compound  case  method  remark  result
amorphous InGaZnO4 with a low mass density of 5.24 g cm⁻³  O atom (bonded to 2 In and 1 Zn at 1.97 to 2.10 Å), pristine, quenched model 4  HSE06 on r2SCAN geometries  such values missed their lab check; a learned potential made the glass; the sign means little, as η is near 1  ¹⁷O NMR quadrupolar coupling parameter C_Q 5.07 MHz
amorphous In-Ga-Zn oxide (In:Ga:Zn = 1:1:2)  O atom (bonded to 2 In and 1 Ga at 1.92 to 2.17 Å), defect-free, quenched sample 2  r2SCAN with semicore states  such values missed their lab check; a learned potential made the glass; the sign means little, as η is near 1  ¹⁷O NMR quadrupolar coupling parameter C_Q 3.56 MHz
amorphous In-Ga-Zn oxide (In:Ga:Zn = 1:1:4)  O atom (bonded to 1 Ga and 3 Zn; 3.97 Å from the defect) at interstitial H (charge -1; as H on metal; nearest metals In at 1.8 Å, Ga at 2.4 Å, Zn at 2.6 Å, Zn at 2.7 Å and Ga at 3.3 Å)  HSE06 on r2SCAN geometries  such values missed their lab check; a learned potential made the glass; usually not the lowest form at this charge  ¹⁷O NMR quadrupolar coupling parameter C_Q -2.54 MHz
In2O3 in the amorphous state  O atom (bonded to 4 In; 2.99 Å from the defect) at an O vacancy (charge 0; the missing O was bonded to 3 In; nearest metals In at 1.7 Å, In at 2.0 Å, In at 2.6 Å, In at 3.8 Å and In at 3.8 Å)  HSE06 on r2SCAN geometries  such values missed their lab check; a learned potential made the glass; it may ionize in a larger cell  ¹⁷O NMR quadrupolar coupling parameter C_Q -1.83 MHz
amorphous In-Ga-Zn oxide (In:Ga:Zn = 4:2:3)  O atom (bonded to 2 In and 1 Ga at 1.88 to 2.26 Å), defect-free, quenched sample 6  HSE06 on r2SCAN geometries  such values missed their lab check; a learned potential made the glass  ¹⁷O NMR quadrupolar coupling parameter C_Q 3.64 MHz
a-In–Ga–Zn–O with cation ratio In:Ga:Zn = 3:1:1  O atom (bonded to 2 In and 1 Zn; to 3 In and 1 Zn without the defect; 3.28 Å from the defect) at an O vacancy (charge 0; the missing O was bonded to 3 In and 1 Ga; nearest metals Ga at 1.6 Å, In at 1.8 Å, In at 2.4 Å, In at 2.7 Å and In at 3.4 Å)  r2SCAN  such values missed their lab check; a learned potential made the glass  ¹⁷O NMR quadrupolar coupling parameter C_Q 3.25 MHz; asymmetry η_Q of the quadrupole coupling tensor 0.54
a-In–Ga–Zn–O with cation ratio In:Ga:Zn = 2:2:1  O atom (bonded to 3 In and 1 Ga; to 3 In without the defect; 3.67 Å from the defect) at interstitial H (charge -1; as a hydroxyl; nearest metals Ga at 2.4 Å, In at 2.4 Å, Zn at 2.5 Å, Zn at 2.7 Å and In at 3.1 Å)  HSE06 on r2SCAN geometries  such values missed their lab check; a learned potential made the glass; metals trap two of the electrons, and in HSE06 such forms are almost never as stable as charge +1; includes a lasting rearrangement of the glass  ¹⁷O NMR quadrupolar coupling parameter C_Q -2.97 MHz
amorphous indium-zinc oxide (1:1 In:Zn)  O atom (bonded to 1 In and 3 Zn at 1.94 to 2.28 Å), pristine, quenched model 4  r2SCAN with semicore states  such values missed their lab check; a learned potential made the glass  ¹⁷O NMR quadrupolar coupling parameter C_Q -1.65 MHz
a-In–Ga–Zn–O with cation ratio In:Ga:Zn = 2:1:1  O atom (bonded to 3 In and 1 Zn; 2.69 Å from the defect) at interstitial H (charge -1; as H on metal; nearest metals Zn at 1.7 Å, Zn at 1.7 Å, In at 2.5 Å, Ga at 3.0 Å and Zn at 3.2 Å)  HSE06 on r2SCAN geometries  such values missed their lab check; a learned potential made the glass; usually not the lowest form at this charge  ¹⁷O NMR quadrupolar coupling parameter C_Q 1.15 MHz
a-In–Ga–Zn–O with cation ratio In:Ga:Zn = 10:1:1  O atom (bonded to 2 In, 1 Ga and 1 Zn; to 2 In and 1 Ga without the defect; 2.00 Å from the defect) at interstitial H (charge -1; as a hydroxyl; nearest metals Ga at 2.4 Å, In at 2.4 Å, Zn at 2.6 Å, In at 2.8 Å and In at 3.1 Å)  LAK on r2SCAN geometries  such values missed their lab check; a learned potential made the glass; metals trap two of the electrons, and in HSE06 such forms are almost never as stable as charge +1; includes a lasting rearrangement of the glass  ¹⁷O NMR quadrupolar coupling parameter C_Q 2.83 MHz
a-In–Ga–Zn–O with cation ratio In:Ga:Zn = 5:1:6  O atom (bonded to 2 In and 1 Zn at 1.95 to 2.14 Å), pristine, quenched model 2  r2SCAN with semicore states  such values missed their lab check; a learned potential made the glass  ¹⁷O NMR quadrupolar coupling parameter C_Q 4.71 MHz
a-In–Ga–Zn–O with cation ratio In:Ga:Zn = 3:1:2  O atom (bonded to 3 In and 1 Zn at 2.12 to 2.24 Å), pristine, quenched model 7  r2SCAN with semicore states  such values missed their lab check; a learned potential made the glass  ¹⁷O NMR quadrupolar coupling parameter C_Q -2.99 MHz
amorphous In-Ga-Zn oxide (In:Ga:Zn = 1:3:6)  O atom (bonded to 1 Ga and 2 Zn; 2.77 Å from the defect) at interstitial H (charge -1; as H on metal; nearest metals Zn at 1.6 Å, Zn at 1.7 Å, Ga at 2.3 Å, Zn at 2.9 Å and Zn at 3.0 Å)  HSE06 on r2SCAN geometries  such values missed their lab check; a learned potential made the glass; usually not the lowest form at this charge  ¹⁷O NMR quadrupolar coupling parameter C_Q 4.97 MHz
a-In–Ga–Zn–O with cation ratio In:Ga:Zn = 1:4:1  O atom (bonded to 3 Ga; to 3 Ga and 1 Zn without the defect; 3.92 Å from the defect) at interstitial H (charge -1; as a hydroxyl; nearest metals Ga at 2.4 Å, Ga at 2.5 Å, In at 2.6 Å, Ga at 2.7 Å and In at 2.9 Å)  HSE06 on r2SCAN geometries  such values missed their lab check; a learned potential made the glass; metals trap two of the electrons, and in HSE06 such forms are almost never as stable as charge +1; includes a lasting rearrangement of the glass  ¹⁷O NMR quadrupolar coupling parameter C_Q 4.35 MHz